Task: estimate the HSE06 on r2SCAN geometries result for a Ga atom (bonded to 5 O; 3.42 Å from the defect) at an O vacancy holding one H (charge -1; as H on metal; the missing O was bonded to 3 Ga; nearest metals Ga at 1.4 Å, Ga at 1.5 Å, Ga at 2.6 Å, Ga at 2.8 Å and Ga at 3.4 Å) in amorphous form of Ga₂O₃ (remark: such values missed their lab check; a learned potential made the glass; the structure isn't a minimum in HSE06; metals trap two of the electrons).
Answer: quadrupole interaction constant C_Q of the ⁷¹Ga nucleus -9.4 MHz

Q: What does r2SCAN give for a Ga atom (bonded to 4 O; 3.99 Å from the defect) at an O vacancy holding one H (charge +1; as H on metal; the missing O was bonded to 1 In and 2 Ga; nearest metals Ga at 1.8 Å, Ga at 1.9 Å, In at 2.4 Å, Ga at 3.2 Å and Ga at 3.5 Å) in amorphous 1:4:1 indium-gallium-zinc oxide (remark: such values missed their lab check; a learned potential made the glass)?
A: The quadrupole interaction constant C_Q of the ⁷¹Ga nucleus is 14.9 MHz and the η (EFG) is 0.84.

Q: What does LAK on r2SCAN geometries give for a Ga atom (bonded to 5 O; 2.10 Å from the defect) at an O vacancy (charge 0; the missing O was bonded to 3 Ga; nearest metals Ga at 1.6 Å, Ga at 1.7 Å, Ga at 2.1 Å, Zn at 2.8 Å and Ga at 3.0 Å) in amorphous oxide of Ga and Zn in the atomic ratio 5:1 (remark: such values missed their lab check; a learned potential made the glass)?
A: The quadrupole interaction constant C_Q of the ⁷¹Ga nucleus is 9.8 MHz.

Task: estimate the HSE06 on r2SCAN geometries result for a Ga atom (bonded to 4 O; 3.15 Å from the defect) at an O vacancy (charge +2; the missing O was bonded to 1 In and 2 Ga; nearest metals Ga at 2.1 Å, Ga at 2.3 Å, In at 2.4 Å, Ga at 3.1 Å and Ga at 3.2 Å) in amorphous In-Ga oxide (In:Ga = 1:5) (remark: such values missed their lab check; a learned potential made the glass; includes a lasting rearrangement of the glass).
Answer: quadrupole interaction constant C_Q of the ⁷¹Ga nucleus 14.5 MHz

Task: estimate the LAK on r2SCAN geometries result for a Ga atom (bonded to 4 O; 3.72 Å from the defect) at interstitial H (charge -1; as a hydroxyl; nearest metals Ga at 2.3 Å, Zn at 2.6 Å, In at 2.7 Å, Ga at 2.7 Å and Ga at 3.0 Å) in amorphous 3:2:1 indium-gallium-zinc oxide (remark: such values missed their lab check; a learned potential made the glass; it may ionize in a larger cell; metals trap two of the electrons, and in HSE06 such forms are almost never as stable as charge +1).
Answer: quadrupole interaction constant C_Q of the ⁷¹Ga nucleus 23.9 MHz

Task: estimate the LAK on r2SCAN geometries result for a Ga atom (bonded to 4 O; 3.79 Å from the defect) at an O vacancy with one H 4.0 Å away (charge -1; as H on metal; the missing O was bonded to 1 In, 1 Ga and 1 Zn; the metals nearest to the vacant site are Ga at 1.4 Å, In at 1.7 Å, Zn at 2.2 Å, Zn at 3.3 Å and In at 3.5 Å) in amorphous form of InGaZnO₄ (remark: such values missed their lab check; a learned potential made the glass; metals trap two of the electrons, and in HSE06 such forms are almost never as stable as charge +1).
Answer: quadrupole interaction constant C_Q of the ⁷¹Ga nucleus -9.4 MHz

Task: estimate the LAK on r2SCAN geometries result for a Ga atom (with a share of the trapped electrons; neighbours O at 1.86, 1.93 and 1.94 Å; nearest metal Ga at 2.49 Å; 3.1 Å from the defect) at interstitial H (charge -1; as a hydroxyl; nearest metals In at 2.3 Å, Ga at 2.5 Å, Ga at 2.6 Å, Ga at 2.7 Å and Zn at 3.0 Å) in amorphous 2:3:1 indium-gallium-zinc oxide (remark: such values missed their lab check; a learned potential made the glass; metals trap two of the electrons, and in HSE06 such forms are almost never as stable as charge +1; includes a lasting rearrangement of the glass).
Answer: quadrupole interaction constant C_Q of the ⁷¹Ga nucleus -25.5 MHz and η (EFG) 0.67

Q: What does HSE06 on r2SCAN geometries give for a Ga atom (bonded to 5 O; 2.46 Å from the defect) at an O vacancy holding one H (charge +1; as H on metal; the missing O was bonded to 2 In and 2 Ga; nearest metals Ga at 2.0 Å, In at 2.0 Å, In at 2.2 Å, Ga at 2.5 Å and Ga at 3.7 Å) in amorphous oxide of In and Ga in the atomic ratio 2:1 (remark: such values missed their lab check; a learned potential made the glass)?
A: The quadrupole interaction constant C_Q of the ⁷¹Ga nucleus is 19.2 MHz.

Q: What does r2SCAN give for a Ga atom (bonded to 4 O at 1.86 to 1.89 Å) in amorphous 5:1:3 indium-gallium-zinc oxide (defect-free, melt-quenched sample 6) (remark: such values missed their lab check; a learned potential made the glass)?
A: The quadrupole interaction constant C_Q of the ⁷¹Ga nucleus is -8.9 MHz and the η (EFG) is 0.34.

Q: What does HSE06 on r2SCAN geometries give for a Ga atom (neighbours O at 1.86, 1.87 and 1.90 Å; H at 1.57 Å; nearest metal Zn at 2.99 Å; 1.57 Å from the defect) at an O vacancy holding two H (charge +2; as one H on metal and a hydroxyl; the missing O was bonded to 2 Ga and 1 Zn; nearest metals Ga at 1.6 Å, Zn at 2.7 Å, Ga at 2.8 Å, Ga at 2.8 Å and Ga at 3.1 Å) in amorphous 1:2:1 indium-gallium-zinc oxide (remark: such values missed their lab check; a learned potential made the glass)?
A: The quadrupole interaction constant C_Q of the ⁷¹Ga nucleus is 28.5 MHz and the η (EFG) is 0.75.

Q: What does r2SCAN give for a Ga atom (bonded to 4 O; to 5 O without the defect; 2.16 Å from the defect) at an O vacancy (charge +2; the missing O was bonded to 3 Ga; nearest metals Ga at 1.9 Å, Ga at 2.2 Å, Ga at 2.6 Å, In at 2.8 Å and Ga at 3.1 Å) in amorphous In-Ga oxide (In:Ga = 1:2) (remark: such values missed their lab check; a learned potential made the glass; includes a lasting rearrangement of the glass; the sign means little, as η is near 1)?
A: The quadrupole interaction constant C_Q of the ⁷¹Ga nucleus is -22.0 MHz and the η (EFG) is 0.91.

Q: What does r2SCAN give for a Ga atom (bonded to 5 O; to 4 O without the defect; 3.49 Å from the defect) at an O vacancy (charge +2; the missing O was bonded to 2 Ga and 1 Zn; nearest metals Ga at 1.9 Å, Zn at 2.6 Å, Ga at 2.6 Å, Ga at 3.3 Å and Zn at 3.4 Å) in amorphous 1:3:2 indium-gallium-zinc oxide (remark: such values missed their lab check; a learned potential made the glass)?
A: The quadrupole interaction constant C_Q of the ⁷¹Ga nucleus is -8.8 MHz and the η (EFG) is 0.45.

Task: estimate the r2SCAN result for a Ga atom (bonded to 4 O at 1.82 to 1.96 Å) in amorphous 4:1:1 indium-gallium-zinc oxide (defect-free, melt-quenched sample 7) (remark: such values missed their lab check; a learned potential made the glass; the sign means little, as η is near 1).
Answer: quadrupole interaction constant C_Q of the ⁷¹Ga nucleus -19.8 MHz and η (EFG) 0.97

Q: What does HSE06 on r2SCAN geometries give for a Ga atom (bonded to 5 O at 1.87 to 2.02 Å) in amorphous oxide of In and Ga in the atomic ratio 1:1 (defect-free, melt-quenched sample 5) (remark: such values missed their lab check; a learned potential made the glass)?
A: The quadrupole interaction constant C_Q of the ⁷¹Ga nucleus is -15.1 MHz.

Q: What does LAK on r2SCAN geometries give for a Ga atom (bonded to 4 O; 3.96 Å from the defect) at an O vacancy with one H 3.4 Å away (charge +1; as H on metal; the missing O was bonded to 2 Ga and 1 Zn; the metals nearest to the vacant site are Ga at 1.7 Å, Ga at 2.0 Å, Zn at 2.1 Å, Ga at 3.3 Å and Zn at 3.4 Å) in amorphous oxide of Ga and Zn in the atomic ratio 2:1 (remark: such values missed their lab check; a learned potential made the glass)?
A: The quadrupole interaction constant C_Q of the ⁷¹Ga nucleus is 17.0 MHz.

Task: estimate the HSE06 on r2SCAN geometries result for a Ga atom (bonded to 4 O at 1.84 to 1.92 Å) in amorphous oxide of Ga and Zn in the atomic ratio 1:1 (defect-free, melt-quenched sample 3) (remark: such values missed their lab check; a learned potential made the glass).
Answer: quadrupole interaction constant C_Q of the ⁷¹Ga nucleus 13.6 MHz

Task: estimate the HSE06 on r2SCAN geometries result for a Ga atom (bonded to 4 O; 3.29 Å from the defect) at an O vacancy (charge +2; the missing O was bonded to 2 In and 1 Ga; nearest metals Ga at 1.7 Å, In at 2.1 Å, In at 2.3 Å, In at 3.2 Å and Ga at 3.3 Å) in amorphous 3:1:1 indium-gallium-zinc oxide (remark: such values missed their lab check; a learned potential made the glass).
Answer: quadrupole interaction constant C_Q of the ⁷¹Ga nucleus -26.0 MHz

Task: estimate the LAK on r2SCAN geometries result for a Ga atom (bonded to 5 O; 3.66 Å from the defect) at interstitial H (charge +1; as a hydroxyl; nearest metals In at 2.7 Å, In at 2.7 Å, In at 2.7 Å, In at 3.2 Å and In at 3.2 Å) in amorphous 10:1:1 indium-gallium-zinc oxide (remark: such values missed their lab check; a learned potential made the glass; the structure isn't a minimum in HSE06; the sign means little, as η is near 1).
Answer: quadrupole interaction constant C_Q of the ⁷¹Ga nucleus -15.6 MHz

Q: What does r2SCAN give for a Ga atom (bonded to 4 O at 1.83 to 1.92 Å) in amorphous oxide of Ga and Zn in the atomic ratio 1:2 (defect-free, melt-quenched sample 7) (remark: such values missed their lab check; a learned potential made the glass)?
A: The quadrupole interaction constant C_Q of the ⁷¹Ga nucleus is 16.1 MHz and the η (EFG) is 0.54.